Compound & Space group & measured & Theory & Result \\
\hline
AgInS2 & R-3m & - & r2SCAN+rVV10 & electron density-of-states effective mass 1.13 m_e; m*$_{e}$ along the lightest axis 0.34 m_e; effective electron mass m$_{n}$* in the direction of largest mass 0.45 m_e; energy of the next band above the CBM at the same k-point, relative to the CBM 3.12 eV; m*$_{DOS}$,h 5.19 m_e; hole effective mass in the lightest direction 0.35 m_e \\
wurtsalt N$_{2}$ZnZr & - & - & DFT (r2SCAN) & electron density-of-states effective mass 9.04 m_e; m*$_{e}$ along the lightest axis 0.97 m_e; effective electron mass m$_{n}$* in the direction of largest mass 12.34 m_e; energy of the next band above the CBM at the same k-point, relative to the CBM 2.24 eV; m*$_{DOS}$,h 1.22 m_e; hole effective mass in the lightest direction 0.46 m_e \\
Bi$_{2}$OSr$_{4}$ & #107 & - & r2SCAN+rVV10 & electron density-of-states effective mass 0.30 m_e; m*$_{e}$ along the lightest axis 0.19 m_e; effective electron mass m$_{n}$* in the direction of largest mass 0.91 m_e; energy of the next band above the CBM at the same k-point, relative to the CBM 0.33 eV; m*$_{DOS}$,h 0.84 m_e; hole effective mass in the lightest direction 0.28 m_e \\
HfO$_{6}$SnSr$_{2}$ & #14 & - & DFT (r2SCAN) & electron density-of-states effective mass 0.42 m_e; m*$_{e}$ along the lightest axis 0.34 m_e; effective electron mass m$_{n}$* in the direction of largest mass 0.51 m_e; energy of the next band above the CBM at the same k-point, relative to the CBM 1.45 eV; m*$_{DOS}$,h 6.00 m_e; hole effective mass in the lightest direction 2.54 m_e \\
Li$_{2}$O$_{4}$PbSi & #121 & - & DFT (r2SCAN) & electron density-of-states effective mass 2.57 m_e; m*$_{e}$ along the lightest axis 0.73 m_e; effective electron mass m$_{n}$* in the direction of largest mass 0.99 m_e; energy of the next band above the CBM at the same k-point, relative to the CBM 1.51 eV; m*$_{DOS}$,h 3.26 m_e; hole effective mass in the lightest direction 0.83 m_e \\
Mg$_{2}$N$_{2}$Sr & #194 & - & r2SCAN+rVV10 & electron density-of-states effective mass 0.23 m_e; m*$_{e}$ along the lightest axis 0.20 m_e; effective electron mass m$_{n}$* in the direction of largest mass 0.27 m_e; energy of the next band above the CBM at the same k-point, relative to the CBM 1.73 eV; m*$_{DOS}$,h 1.54 m_e; hole effective mass in the lightest direction 0.31 m_e \\
AlCr$_{4}$GaLu$_{2}$ & #166 & - & r2SCAN+rVV10 & electron density-of-states effective mass 1.90 m_e; m*$_{e}$ along the lightest axis 0.46 m_e; effective electron mass m$_{n}$* in the direction of largest mass 0.47 m_e; energy of the next band above the CBM at the same k-point, relative to the CBM 0.57 eV; m*$_{DOS}$,h 1.47 m_e; hole effective mass in the lightest direction 0.77 m_e \\
ordered BiI$_{0.5}$Br$_{0.5}$ & #12 & - & r2SCAN+rVV10 & electron density-of-states effective mass 0.31 m_e; m*$_{e}$ along the lightest axis 0.12 m_e; effective electron mass m$_{n}$* in the direction of largest mass 1.58 m_e; energy of the next band above the CBM at the same k-point, relative to the CBM 0.77 eV; m*$_{DOS}$,h 1.14 m_e; hole effective mass in the lightest direction 0.36 m_e \\
orthorhombic InS & Pnnm & electron mass = 0.4 m_e (orthorhombic) & DFT (r2SCAN) & electron density-of-states effective mass 0.48 m_e; r2SCAN conduction-band effective mass in the lightest direction 0.16 m_e; effective electron mass m$_{n}$* in the direction of largest mass 0.44 m_e; energy of the next band above the CBM at the same k-point, relative to the CBM 1.02 eV; m*$_{DOS}$,h 0.67 m_e; hole effective mass in the lightest direction 0.29 m_e \\
Al$_{2}$As$_{4}$Ca$_{3}$ & #58 & - & r2SCAN+rVV10 & electron density-of-states effective mass 0.65 m_e; m*$_{e}$ along the lightest axis 0.13 m_e; effective electron mass m$_{n}$* in the direction of largest mass 1.68 m_e; energy of the next band above the CBM at the same k-point, relative to the CBM 0.31 eV; m*$_{DOS}$,h 0.90 m_e; hole effective mass in the lightest direction 0.34 m_e \\
HfS$_{3}$Tl$_{2}$ & #11 & - & r2SCAN+rVV10 & electron density-of-states effective mass 0.87 m_e; m*$_{e}$ along the lightest axis 0.30 m_e; effective electron mass m$_{n}$* in the direction of largest mass 1.00 m_e; energy of the next band above the CBM at the same k-point, relative to the CBM 0.00 eV; m*$_{DOS}$,h 0.66 m_e; hole effective mass in the lightest direction 0.18 m_e \\
AsKP$_{2}$Zn$_{4}$ & #160 & - & DFT (r2SCAN) & electron density-of-states effective mass 2.29 m_e; m*$_{e}$ along the lightest axis 0.24 m_e; effective electron mass m$_{n}$* in the direction of largest mass 2.77 m_e; energy of the next band above the CBM at the same k-point, relative to the CBM 1.05 eV; m*$_{DOS}$,h 1.22 m_e; hole effective mass in the lightest direction 0.37 m_e \\